Simulation summary

With RPBE//rev-vdW-DF2, we obtain for the reaction IrF6(g) + 6 AlCl3(g) + 3 H2(g) → Ir(s) + 6 AlCl2F(g) + 6 HCl(g) (remark: this method missed its lab check, putting depositions too far uphill) a ΔE_elec of reaction of -7.27 eV, a reaction free energy at 200 °C with each gas at 1 bar of -9.07 eV, a reaction free energy at 300 °C with each gas at 1 bar of -9.45 eV and a reaction free energy at 400 °C with each gas at 1 bar of -9.83 eV.

Calculations on the reaction Ru(C6H6)(tmm)(g) + 17/6 chd(g) → Ru(s) + 23/6 C6H6(g) + 2 C2H4(g) + 11/6 H2(g) (chd: 1,3-cyclohexadiene, tmm: trimethylenemethane) with rev-vdW-DF2 (remark: this method missed its lab check, putting depositions too far uphill) yield a ΔE_elec of reaction of -1.72 eV, a reaction free energy at 200 °C with each gas at 1 bar of -4.65 eV, a reaction free energy at 300 °C with each gas at 1 bar of -5.16 eV and a reaction free energy at 400 °C with each gas at 1 bar of -5.68 eV.

With rev-vdW-DF2, we obtain for Mo(CO)₆(g) + 3 H₂O₂(g) → Mo(s) + 3 CO₂(g) + 3 CO(g) + 3 H₂O(g) (remark: this method missed its lab check, putting depositions too far uphill) a ΔE_elec of reaction of -7.55 eV, a reaction free energy at 200 °C with each gas at 1 bar of -10.85 eV, a reaction free energy at 300 °C with each gas at 1 bar of -11.50 eV and a reaction free energy at 400 °C with each gas at 1 bar of -12.13 eV.

Calculations on the reaction 4 RhAl(s) + [Al(N(CH3)2)3]2(g) → 6 AlN(s) + 4 Rh(s) + 3 C(s) + 9 CH4(g) with optB88-vdW//rev-vdW-DF2 (remark: this method missed its lab check, putting depositions too far uphill) yield a ΔE_elec of reaction of -11.02 eV, a reaction free energy at 200 °C with each gas at 1 bar of -16.42 eV, a reaction free energy at 300 °C with each gas at 1 bar of -17.38 eV and a reaction free energy at 400 °C with each gas at 1 bar of -18.31 eV.

Calculations on the reaction Cu(hfac)2(g) + 2 [Al(N(CH3)2)3]2(g) + 4 H2(g) → CuAl2(s) + 2 Al(N(CH3)2)2(hfac)(g) + 8 HN(CH3)2(g) (hfac: hexafluoroacetylacetonate) with optB88-vdW//rev-vdW-DF2 (remark: this method missed its lab check, putting depositions too far uphill) yield a ΔE_elec of reaction of 1.34 eV, a reaction free energy at 200 °C with each gas at 1 bar of -1.49 eV, a reaction free energy at 300 °C with each gas at 1 bar of -2.19 eV and a reaction free energy at 400 °C with each gas at 1 bar of -2.87 eV.

Calculations on the reaction 1/2 [RhCl3]2(g) + 3 SiH3Cl(g) → RhSi(s) + 2 SiHCl3(g) + 7/2 H2(g) with rev-vdW-DF2 (remark: this method missed its lab check, putting depositions too far uphill) yield a ΔE_elec of reaction of -6.06 eV, a reaction free energy at 200 °C with each gas at 1 bar of -6.93 eV, a reaction free energy at 300 °C with each gas at 1 bar of -7.08 eV and a reaction free energy at 400 °C with each gas at 1 bar of -7.24 eV.

Calculations on the reaction TiCpCl3(g) + 21/4 SiH3Cl(g) → TiSi2(s) + CpH(g) + 7/4 SiHCl3(g) + 3/2 SiCl2(g) + 13/2 H2(g) with rev-vdW-DF2 (remark: this method missed its lab check, putting depositions too far uphill) yield a ΔE_elec of reaction of 2.21 eV, a reaction free energy at 200 °C with each gas at 1 bar of -0.39 eV, a reaction free energy at 300 °C with each gas at 1 bar of -0.87 eV and a reaction free energy at 400 °C with each gas at 1 bar of -1.36 eV.

Calculations on the deposition of TaSi₂(s) from TaBr₅(g) and 9/2 SiH₃CH₃(g), releasing 5/2 SiBr₂(g), 27/4 H₂(g) and 9/2 CH₃(g) with r²SCAN+rVV10//rev-vdW-DF2 (remark: this method missed its lab check, putting depositions too far uphill) yield a ΔE_elec of reaction of 11.87 eV, a reaction free energy at 200 °C with each gas at 1 bar of 5.89 eV, a reaction free energy at 300 °C with each gas at 1 bar of 4.82 eV and a reaction free energy at 400 °C with each gas at 1 bar of 3.73 eV.

Calculations on the reaction 2 Ni(acac)2(g) + 1/2 Si2Cl6(g) + 31/2 H2(g) → Ni2Si(s) + 10 C2H4(g) + 3 HCl(g) + 8 H2O(g) (acac: acetylacetonate) with rev-vdW-DF2 (remark: this method missed its lab check, putting depositions too far uphill) yield a ΔE_elec of reaction of 1.80 eV, a reaction free energy at 200 °C with each gas at 1 bar of -0.78 eV, a reaction free energy at 300 °C with each gas at 1 bar of -1.65 eV and a reaction free energy at 400 °C with each gas at 1 bar of -2.46 eV.

With optB88-vdW//rev-vdW-DF2, we obtain for the reaction 5 PtSi(s) + Pt(acac)2(g) → 3 Pt2Si(s) + 2 SiO2(s) + 13/2 C(s) + 7/2 CH4(g) (acac: acetylacetonate) (remark: this method missed its lab check, putting depositions too far uphill) a ΔE_elec of reaction of -13.81 eV, a reaction free energy at 200 °C with each gas at 1 bar of -14.85 eV, a reaction free energy at 300 °C with each gas at 1 bar of -15.02 eV and a reaction free energy at 400 °C with each gas at 1 bar of -15.18 eV.

Calculations on the reaction 28 TiAl(s) + Ti(N(CH3)2)2Cl2(g) → 14 TiAl2(s) + TiCl2(s) + 2 Ti2N(s) + 6 TiH2(s) + 4 TiC(s) with RPBE//rev-vdW-DF2 (remark: this method missed its lab check, putting depositions too far uphill) yield a ΔE_elec of reaction of -12.70 eV, a reaction free energy at 200 °C with each gas at 1 bar of -11.20 eV, a reaction free energy at 300 °C with each gas at 1 bar of -10.68 eV and a reaction free energy at 400 °C with each gas at 1 bar of -10.19 eV.

Calculations on the reaction Co(CH2CHCH2)(CO)3(g) + 2 SiH4(g) → CoSi2(s) + 3/2 C2H2(g) + 3 CO(g) + 5 H2(g) with RPBE//rev-vdW-DF2 (remark: this method missed its lab check, putting depositions too far uphill) yield a ΔE_elec of reaction of 4.08 eV, a reaction free energy at 200 °C with each gas at 1 bar of -0.47 eV, a reaction free energy at 300 °C with each gas at 1 bar of -1.29 eV and a reaction free energy at 400 °C with each gas at 1 bar of -2.13 eV.

Calculations on the reaction 1/2 [RhCl3]2(g) + 3/2 HCHO(g) → Rh(s) + 3/2 CO(g) + 3 HCl(g) with RPBE//rev-vdW-DF2 (remark: this method missed its lab check, putting depositions too far uphill) yield a ΔE_elec of reaction of -1.07 eV, a reaction free energy at 200 °C with each gas at 1 bar of -2.83 eV, a reaction free energy at 300 °C with each gas at 1 bar of -3.14 eV and a reaction free energy at 400 °C with each gas at 1 bar of -3.46 eV.

Calculations on the reaction 7 NiSi2(s) + Ni(CO)4(g) → 8 NiSi(s) + 2 SiO2(s) + 4 SiC(s) with optB88-vdW//rev-vdW-DF2 (remark: this method missed its lab check, putting depositions too far uphill) yield a ΔE_elec of reaction of -15.77 eV, a reaction free energy at 200 °C with each gas at 1 bar of -13.82 eV, a reaction free energy at 300 °C with each gas at 1 bar of -13.42 eV and a reaction free energy at 400 °C with each gas at 1 bar of -13.03 eV.

With optB88-vdW//rev-vdW-DF2, we obtain for the reaction Mo((CH3)3CN)2(N(CH3)2)2(g) + 2 SiH3N(CH3)2(g) → MoSi2(s) + 2 CH3C(CH2)CH3(g) + 4 CH3NCH2(g) + 6 H2(g) + N2(g) (remark: this method missed its lab check, putting depositions too far uphill) a ΔE_elec of reaction of 5.62 eV, a reaction free energy at 200 °C with each gas at 1 bar of -2.06 eV, a reaction free energy at 300 °C with each gas at 1 bar of -3.41 eV and a reaction free energy at 400 °C with each gas at 1 bar of -4.76 eV.

With rev-vdW-DF2, we obtain for the reaction 2 IrAl(s) + IrF6(g) → 2 AlF3(s) + 3 Ir(s) (remark: this method missed its lab check, putting depositions too far uphill) a ΔE_elec of reaction of -15.41 eV, a reaction free energy at 200 °C with each gas at 1 bar of -14.24 eV, a reaction free energy at 300 °C with each gas at 1 bar of -14.01 eV and a reaction free energy at 400 °C with each gas at 1 bar of -13.79 eV.

With optB88-vdW//rev-vdW-DF2, we obtain for the reaction Co(acac)3(g) + 2 SiHCl3(g) + 3/2 H2(g) → CoSi(s) + SiCl4(g) + 6 C2H4(g) + 3 CO2(g) + 2 HCl(g) (acac: acetylacetonate) (remark: this method missed its lab check, putting depositions too far uphill) a ΔE_elec of reaction of 4.78 eV, a reaction free energy at 200 °C with each gas at 1 bar of -1.14 eV, a reaction free energy at 300 °C with each gas at 1 bar of -2.30 eV and a reaction free energy at 400 °C with each gas at 1 bar of -3.45 eV.

With rev-vdW-DF2, we obtain for the reaction 1/2 Mo(s) + HI(g) → 1/2 MoI2(s) + 1/2 H2(g) (remark: not checked against measurements) a ΔE_elec of reaction of -0.92 eV, a reaction free energy at 200 °C with each gas at 1 bar of -0.44 eV, a reaction free energy at 300 °C with each gas at 1 bar of -0.35 eV and a reaction free energy at 400 °C with each gas at 1 bar of -0.26 eV.

Calculations on the reaction W(CH₃)₆(g) + 2 SiH₄(g) → WSi₂(s) + 4 H₂(g) + 6 CH₃(g) with r²SCAN+rVV10//rev-vdW-DF2 (remark: this method missed its lab check, putting depositions too far uphill) yield a ΔE_elec of reaction of 5.22 eV, a reaction free energy at 200 °C with each gas at 1 bar of -0.09 eV, a reaction free energy at 300 °C with each gas at 1 bar of -1.05 eV and a reaction free energy at 400 °C with each gas at 1 bar of -2.01 eV.

Calculations on the reaction 1/2 [NiCl2]2(g) + 5/4 Si2H6(g) → NiSi2(s) + 1/2 SiCl4(g) + 15/4 H2(g) with optB88-vdW//rev-vdW-DF2 (remark: this method missed its lab check, putting depositions too far uphill) yield a ΔE_elec of reaction of -3.66 eV, a reaction free energy at 200 °C with each gas at 1 bar of -4.68 eV, a reaction free energy at 300 °C with each gas at 1 bar of -4.86 eV and a reaction free energy at 400 °C with each gas at 1 bar of -5.05 eV.

Calculations on the reaction Co(acac)2(g) + AlI3(g) → CoAl(s) + 2 CH3CHCH2(g) + 11/3 CO(g) + 3/2 I2(g) + 1/3 CH4(g) + 1/3 H2O(g) (acac: acetylacetonate) with optB88-vdW//rev-vdW-DF2 (remark: this method missed its lab check, putting depositions too far uphill) yield a ΔE_elec of reaction of 5.96 eV, a reaction free energy at 200 °C with each gas at 1 bar of 1.18 eV, a reaction free energy at 300 °C with each gas at 1 bar of 0.28 eV and a reaction free energy at 400 °C with each gas at 1 bar of -0.61 eV.

With r²SCAN+rVV10//rev-vdW-DF2, we obtain for the reaction Ru(dmbd)(CO)3(g) + 3 [Al(N(CH3)2)3]2(g) → RuAl6(s) + dmbd(g) + 9 HN(CH3)2(g) + 9 CH3NCH2(g) + 3 CO(g) (dmbd: 2,3-dimethylbutadiene) (remark: this method missed its lab check, putting depositions too far uphill) a ΔE_elec of reaction of 23.14 eV, a reaction free energy at 200 °C with each gas at 1 bar of 7.48 eV, a reaction free energy at 300 °C with each gas at 1 bar of 4.48 eV and a reaction free energy at 400 °C with each gas at 1 bar of 1.51 eV.

Calculations on the reaction Rh(CH₂CHCH₂)₃(g) + 3 AlH(CH₃)₂(g) → RhAl(s) + 2 Al(CH₃)₃(g) + 3 CH₃CHCH₂(g) with optB88-vdW//rev-vdW-DF2 (remark: this method missed its lab check, putting depositions too far uphill) yield a ΔE_elec of reaction of -5.30 eV, a reaction free energy at 200 °C with each gas at 1 bar of -5.83 eV, a reaction free energy at 300 °C with each gas at 1 bar of -5.99 eV and a reaction free energy at 400 °C with each gas at 1 bar of -6.15 eV.

Calculations on the reaction 1/2 Ru(s) + N2O(g) → 1/2 RuO2(s) + N2(g) with RPBE//rev-vdW-DF2 (remark: not checked against measurements) yield a ΔE_elec of reaction of -1.65 eV, a reaction free energy at 200 °C with each gas at 1 bar of -1.60 eV, a reaction free energy at 300 °C with each gas at 1 bar of -1.58 eV and a reaction free energy at 400 °C with each gas at 1 bar of -1.56 eV.

Calculations on the reaction 9 Cu(P(CH3)3)Cp(g) + 13 [Al(CH3)2Cl]2(g) → Cu9Al4(s) + 9 AlCp(g) + 13 Al(CH3)Cl2(g) + 9 P(CH3)3(g) + 39 CH3(g) with r²SCAN+rVV10//rev-vdW-DF2 (remark: this method missed its lab check, putting depositions too far uphill) yield a ΔE_elec of reaction of 87.22 eV, a reaction free energy at 200 °C with each gas at 1 bar of 49.09 eV, a reaction free energy at 300 °C with each gas at 1 bar of 42.20 eV and a reaction free energy at 400 °C with each gas at 1 bar of 35.43 eV.

With optB88-vdW//rev-vdW-DF2, we obtain for the reaction 2 Ni(tmeda)Cl2(g) + 7 Al(CH3)3(g) → Ni2Al3(s) + 4 Al(CH3)2Cl(g) + 2 tmeda(g) + 13 CH3(g) (tmeda: tetramethylethylenediamine) (remark: this method missed its lab check, putting depositions too far uphill) a ΔE_elec of reaction of 16.74 eV, a reaction free energy at 200 °C with each gas at 1 bar of 8.68 eV, a reaction free energy at 300 °C with each gas at 1 bar of 7.27 eV and a reaction free energy at 400 °C with each gas at 1 bar of 5.87 eV.

With RPBE//rev-vdW-DF2, we obtain for the reaction CoCl2(g) + H2O(g) → Co(s) + 1/2 O2(g) + 2 HCl(g) (remark: this method missed its lab check, putting depositions too far uphill) a ΔE_elec of reaction of 1.43 eV, a reaction free energy at 200 °C with each gas at 1 bar of 1.16 eV, a reaction free energy at 300 °C with each gas at 1 bar of 1.14 eV and a reaction free energy at 400 °C with each gas at 1 bar of 1.12 eV.

With RPBE//rev-vdW-DF2, we obtain for the reaction 3 Mo(PF3)6(g) + SiH3N(CH3)2(g) → Mo3Si(s) + 18 PF3(g) + CH3NCH2(g) + 2 H2(g) (remark: this method missed its lab check, putting depositions too far uphill) a ΔE_elec of reaction of 5.48 eV, a reaction free energy at 200 °C with each gas at 1 bar of -9.06 eV, a reaction free energy at 300 °C with each gas at 1 bar of -11.77 eV and a reaction free energy at 400 °C with each gas at 1 bar of -14.43 eV.

Calculations on the reaction TaI5(g) + 14 AlH(CH3)2(g) → Al3Ta(s) + 15/2 Al(CH3)3(g) + 2 Al(CH3)2I(g) + 3/2 Al(CH3)I2(g) + 7 H2(g) with r²SCAN+rVV10//rev-vdW-DF2 (remark: this method missed its lab check, putting depositions too far uphill) yield a ΔE_elec of reaction of -10.29 eV, a reaction free energy at 200 °C with each gas at 1 bar of -10.54 eV, a reaction free energy at 300 °C with each gas at 1 bar of -10.65 eV and a reaction free energy at 400 °C with each gas at 1 bar of -10.77 eV.

With rev-vdW-DF2, we obtain for the reaction Ir(EtCp)(cod)(g) + Al(C2H5)3(g) → IrAl(s) + cyclo[C(CCH2)CHCHCHCH](g) + 7 C2H4(g) + H2(g) (cod: 1,5-cyclooctadiene) (remark: this method missed its lab check, putting depositions too far uphill) a ΔE_elec of reaction of 5.01 eV, a reaction free energy at 200 °C with each gas at 1 bar of -1.02 eV, a reaction free energy at 300 °C with each gas at 1 bar of -2.13 eV and a reaction free energy at 400 °C with each gas at 1 bar of -3.22 eV.

With optB88-vdW//rev-vdW-DF2, we obtain for the decomposition reaction WCl₆(g) → W(s) + 3Cl₂(g) (remark: this method missed its lab check, putting depositions too far uphill) a ΔE_elec of reaction of 6.70 eV, a reaction free energy at 200 °C with each gas at 1 bar of 5.27 eV, a reaction free energy at 300 °C with each gas at 1 bar of 4.99 eV and a reaction free energy at 400 °C with each gas at 1 bar of 4.71 eV.

Calculations on the reaction 1/2 NiSi(s) + SiH2I2(g) → 1/2 NiSi2(s) + 1/2 SiI4(g) + H2(g) with RPBE//rev-vdW-DF2 (remark: not checked against measurements) yield a ΔE_elec of reaction of 0.05 eV, a reaction free energy at 200 °C with each gas at 1 bar of -0.13 eV, a reaction free energy at 300 °C with each gas at 1 bar of -0.16 eV and a reaction free energy at 400 °C with each gas at 1 bar of -0.19 eV.